Simulation summary

Within r2SCAN meta-GGA, NbBi2RbSe6 [C2/m] (remark: doubtful: it includes the strain energy of another functional's geometry) is found to have an E_form of -0.65 eV/atom. Within DFT (PBEsol), Ni7Fe5 [C2/m] is found to have an atomic volume of 10.8 A^3/atom. CaSrN4 [C2] was studied in AM05, where its electronic DOS in a window of about ±0.2 eV centered on the Fermi energy equals 0.441 states/eV per atom. Within HSE06 hybrid DFT, FeCo3N [Pm-3m] (+1.2% uniaxial strain along [110]) is found to have a calculated energy band gap of 0.00 eV. Within MGGAC, MoTiS2Se2 [P3m1] (+3% uniaxial strain along [11-20]) is found to have an electronic DOS in a window of about ±0.2 eV centered on the Fermi energy of 0.239 states/eV per atom. Within HISS, Sn4NiPd2 [R-3m] (+1.5% uniaxial strain along [1-100]) is found to have an electronic DOS in a window of about ±0.2 eV centered on the Fermi energy of 0.270 states/eV per atom, a strain energy E_s of 1.092 meV per atom and a uniaxial stress (tension positive) of 1.024 GPa. RuTa7 [I4/mmm] was studied in DFT (PBEsol), where its electronic DOS in a window of about ±0.2 eV centered on the Fermi energy equals 0.839 states/eV per atom. Within DFT (PBEsol), Pt2PdCo2 [C2/m] is found to have an atomic volume of 13.3 A^3/atom.